Simulation summary

HSE06+D3 gives an isolated sheet of MgGa₂Te₄ (space group R-3m) (1-layer) an energy of cleavage of 0.18 J/m2. r²SCAN gives Mg4ZnCd3Te8 (space group C2) a mean atomic volume of 33.6 Å^3/atom.